Crystal; Symmetry; System; Theory; Remark; Result
aluminium (Al); Fm-3m; freestanding 1.13 nm (110) film, at 300 K, for charge transport in the [001] direction in a slab of 8 atomic planes; PBEsol on rescaled r²SCAN geometries; not checked against measurements; "width-normalized ballistic conductance 19.1 G₀/nm; area-normalized ballistic conductance 1.30 ×10¹⁵ S/m²; per-area ballistic conductance ratio (G/A)/(G/A)_bulk 0.840; conductivity relative to bulk at the same constant relaxation time 0.731"
amorphous indium zinc oxide with an atomic In:Zn ratio of 2:1; -; "Zn atom (bonded to 4 O; 3.79 Å from the defect) at an O vacancy holding two H (charge 0; as two H on metals; the missing O was bonded to 4 In; nearest metals In at 2.1 Å, In at 2.2 Å, In at 2.7 Å, In at 3.0 Å and In at 3.5 Å)"; r2SCAN meta-GGA; "such values missed their lab check; a learned potential made the glass; the structure isn't a minimum in HSE06"; "nuclear quadrupole coupling constant C_Q of ⁶⁷Zn -11.2 MHz; quadrupolar asymmetry parameter η_Q 0.32"
surface reaction SiHF3_ads → SiF3_ads + H_ads on single-crystal Ir(211); -; -; RPBE//rev-vdW-DF2; "it probably has a faster way to split; DFT didn't follow the whole path; the reactant is unbound in this method, so this means little"; transition-state energy relative to the adsorbed reactant 0.90 eV
amorphous 3:1:2 indium-gallium-zinc oxide; -; In atom (bonded to 5 O at 2.04 to 2.21 Å), melt-quench model no. 4, without defects; LAK on r²SCAN geometries; "such values missed their lab check, which had only other elements; a learned potential made the glass"; ¹¹⁵In nuclear quadrupole coupling constant (C_Q) -191 MHz
Fe on Hf's site in free-standing monolayer 1T-HfS2; -; -; HSE06 hybrid DFT; "a hybrid suits the metal reservoir poorly; not checked against measurements"; formation energy when neutral (from bcc Fe and hcp Hf) 5.16 eV
4H-SiC; P63mc; B on Si's site, in its lowest form at each charge; HSE06 hybrid DFT; not checked against measurements; "ΔV_rel (q = -1, E_F = E_V) -6.2 Å³; ΔV_rel (q = -1, E_F = E_C) -6.6 Å³; slope of defect formation energy vs. (001) biaxial tensile strain, charge state -1, Fermi level at VBM 199 meV/%; rate of change of formation energy with axial tensile strain, stress applied along [100] only, charge -1, electron chemical potential at the valence band maximum 79 meV/%"
amorphous Si3N4 film surface with NH2 and NH site densities of 4.3 and 4.3 nm⁻², respectively; -; "reaction [C11H19O2]* + Ru(tmm)(CO)3 → [C11H19O2]Ru(tmm)(CO)2* + CO (Ru(tmm)(CO)3 = tricarbonyl(trimethylenemethane)ruthenium) at a full inhibitor layer of 2,2,6,6-tetramethyl-3,5-heptanedione (enol) (bound by Hthd + NH2* → C11H19O2* + NH3; 1.7 per nm²), lateral cell area: 1.16 nm²"; r²SCAN+rVV10; "not checked against measurements; its edge-sharing tetrahedra may be unusually reactive; one patch of a glass that a learned potential made; the slab has a lower form"; "reaction energy from the separated reactants to the adsorbed products 1.60 eV; reaction energy from the separated reactants to the separated products 1.62 eV"
the aqueous reaction H2O + P(O)(OH)2(OP(O)(OH)2) → H3PO4 + H3PO4; -; undissociated molecules at 1 mol/L in pure water, no explicit solvent; PBE0-D3(BJ)/SMD//B3LYP-D4; checked against only a few measurements; G(products) − G(reactants) at 25 °C -26.0 kJ mol⁻¹
AuAl2; Fm-3m; N trapped at a vacancy of Al, N next to 4 Al, one Au atom moved from its own site to a site of Al; RPBE on rescaled r²SCAN geometries; not checked against measurements; "ZPE-uncorrected E_bind(N_i–vacancy) with attraction taken as positive 1.27 eV; trapping energy of interstitial nitrogen at the vacancy (positive if trapping is favourable, including r2SCAN zero-point energy) 1.28 eV"
clean Cu(111) surface; -; "surface Cu atom (bonded to 9 Cu, and to C of the adsorbate; 0.1 Å above the adsorbate-free surface's top heavy atom; one of 3 alike) beside reacted tricarbonyl(1,3-cyclohexadiene)ruthenium (split into C8H8O2Ru (on Cu) and CO (on Cu)), adsorption density 1.14 nm⁻²"; r²SCAN on r²SCAN+rVV10 geometries; other products may be lower; "Bader charge on Cu in the ground state 0.10 e; Cu Bader charge (core-hole state, incl. hole charge) 0.56 e; initial-state ΔBE(Cu 2p3/2) range across like atoms (max − min) 0.08 eV"
SiI3OCH(CH3)2 on the silicon-terminated (021) surface of C49-phase TiSi2 (lattice parameters a < c < b); -; -; r²SCAN+rVV10//rev-vdW-DF2; the same calculation in rev-vdW-DF2 missed its lab check on binding energies; "ΔG of adsorption at 200 °C and a pressure of 10 Pa, harmonic adsorbate model 0.72 eV; ΔG of adsorption at 300 °C and a pressure of 10 Pa, harmonic adsorbate model 1.00 eV; ΔG of adsorption at 400 °C and a pressure of 10 Pa, harmonic adsorbate model 1.28 eV"
amorphous 3:1:1 indium-gallium-zinc oxide; -; "13 O atoms (those within 4 Å of the defect) at an O vacancy holding one H (charge +1; as H on metal; the missing O was bonded to 3 In and 1 Ga; nearest metals Ga at 2.0 Å, In at 2.3 Å, In at 2.4 Å, In at 2.5 Å and In at 2.9 Å)"; r2SCAN meta-GGA; "not checked against measurements; a learned potential made the glass; without the cell's charged background, about 0.2 eV higher per unit of positive charge"; mean initial-state chemical shift in O 1s binding energy with respect to the same sites in the defect-free host 0.20 eV
the gas-phase dissociative ionization e⁻ + BH2I → BHI + H⁺ + 2 e⁻; -; -; PBE0-D3(BJ)//ωB97X-D3(BJ); not checked against measurements; thermochemical threshold E_th(0 K) 17.88 eV
PtAl; P213; freestanding 0.73 nm (100) film, 6 atomic layers thick, Al/Pt termination on both sides, each cut 0.92 Å above the adjacent Al/Pt layer, at 300 K, current ∥ the less conductive in-plane <100> axis, atomic-sphere projection; r2SCAN meta-GGA; -; "ballistic conductance projected onto layer 1 from the top (Al + Pt), normalized to the total 18.9 %; ballistic conductance projected onto layer 2 from the top (Al + Pt), normalized to the total 20.1 %; ballistic conductance projected onto layer 3 from the top (Al + Pt), normalized to the total 13.2 %; ballistic conductance projected onto layer 4 from the top (Al + Pt), normalized to the total 13.7 %; ballistic conductance projected onto layer 5 from the top (Al + Pt), normalized to the total 17.1 %; ballistic conductance projected onto layer 6 from the top (Al + Pt), normalized to the total 17.0 %"
α-quartz silicon(IV) oxide; -; P_Si–H_i pair, charge +1, spin 1/2, about C1 symmetry, nucleus: P with 3 O at 1.51 to 1.55 Å, part of the defect and with the most spin; HSE06 hybrid DFT; "this charge is never the stable one; the isotropic part lacks core polarization"; "weakest principal phosphorus-31 hyperfine coupling 2410 MHz; median-magnitude eigenvalue of A(³¹P) 2412 MHz; strongest principal phosphorus-31 hyperfine coupling 2973 MHz"
Zr3Rh5; Cmcm; relaxed using the r2SCAN functional, b the shortest axis and a the longest; HSE06 hybrid DFT; -; "areal ballistic conductance for transport normal to the (001) plane 0.258 ×10¹⁵ S/m²; areal ballistic conductance for transport normal to the (100) plane 0.289 ×10¹⁵ S/m²; areal ballistic conductance for transport normal to the (010) plane 0.275 ×10¹⁵ S/m²; areal ballistic conductance for transport normal to the (110) plane 0.280 ×10¹⁵ S/m²; areal ballistic conductance for transport normal to the (101) plane 0.288 ×10¹⁵ S/m²; areal ballistic conductance for transport normal to the (011) plane 0.272 ×10¹⁵ S/m²"